* Sn3SSe5 in P3m1: rVV10 cell volume per atom 26 Å³/atom
* Pt2Au3 in R-3m, +2% equibiaxial strain in (0001): EAM (force field) lowest zone-centre optic mode frequency (negative when imaginary) 30.61 cm^-1
* SrCaAgBi in F-43m: DFT (PBEsol) lowest zone-centre optic mode frequency (negative when imaginary) 56.77 cm^-1
* HfMoC in P31m: HSE06 hybrid DFT DOS within ~0.2 eV of E_F 0.402 states/eV per atom
* Y2PdAg in Fm-3m: HSEsol computed band gap 0.0 eV
* Hf4PtRh in P4/mmm: PET-MAD-S 1.6 (machine-learned potential) cell volume per atom 19 Å³/atom
* LaHfGe in P4/nmm: PET-OMat-S (machine-learned potential) C44 13.68 GPa, Poisson's ratio ν_H in the Hill approximation 0.342, longitudinal wave speed c_L in a polycrystal 3.135 km/s, polycrystalline shear wave velocity 1.535 km/s, θ_D^el 174.5 K
* BaSr2ZrAl2O9 in P-3m1, -0.5% equibiaxial strain in (0001): DFT (PBEsol) cell volume per atom 12 Å³/atom
* ordered Mg0.75Zn0.25Se0.5Te0.5 in R3m: DFT (PBEsol) cell volume per atom 28 Å³/atom
* BaGeAs2O8 in C2/m: r2SCAN+D3(BJ) (remark: without LO-TO splitting) top zone-centre optical mode 937 cm^-1
* TiAs2S6 in R3, -1.5% equibiaxial strain in (0001): PET-OMAD-S+D3(BJ) (machine-learned potential) lowest zone-centre optic mode frequency (negative when imaginary) 76.79 cm^-1
* LiSrBi in P4/nmm: HSE06 hybrid DFT computed band gap 1.2 eV
* YIn3Sc4Te4 in I4mm: TM DOS within ~0.4 eV of E_F 0.879 states/eV per atom
* Ag3PSe4 in P-43m: DFT (PBEsol) formation energy per atom 0.0 eV/atom
* Pt2AuZn3 in P4/mmm, at 1.5 GPa: DFT (PBEsol) DOS within ~0.2 eV of E_F 0.261 states/eV per atom
* In2AlN3 in P-3m1, +0.8% equibiaxial strain in (0001): HSEsol computed band gap 2.1 eV
* ScNb2Mg in P4/mmm: BEEF-vdW ⟨v_F⟩ 2.624 10⁵ m/s
* Ti2ZnGe in I4/mmm: HSE06 hybrid DFT B_0 131 GPa
* SrCO3 in Imm2: WC electron band mass 0.60 m_e
* TaTiC in Cm: HSE06 hybrid DFT DOS within ~0.2 eV of E_F 0.370 states/eV per atom
* PdInAgCu in P4mm: HSE06 hybrid DFT lowest zone-centre optic mode frequency (negative when imaginary) 98.87 cm^-1
* Hf5Si in R32: DFT (PBEsol) cell volume per atom 20 Å³/atom
* ZrPtPdZn in F-43m: rMS-RPBEl DOS within ~0.2 eV of E_F 0.551 states/eV per atom, ⟨v_F⟩ 5.325 10⁵ m/s
* CsGeSbCl6 in P312, keeping the CsGeSbBr6 lattice: r2SCAN meta-GGA ⟨d_NN⟩ 2.827 Å, Cl-site bond length averaged over the 2 nearest neighbours 2.720 Å